{"compound": "B2H6 adsorbed on Si0.5Ge0.5(100), with OH on each dimer's Si and H on its Ge, on alternate sides of the row", "system": "coverage 0.82 per nm², intact", "method": "r2SCAN+rVV10", "remark": "one random arrangement of the alloy", "shortest nonbonded distance from adsorbate B to surface H [Å]": 2.48, "largest change in B-H bond length on adsorption [Å]": 0.004}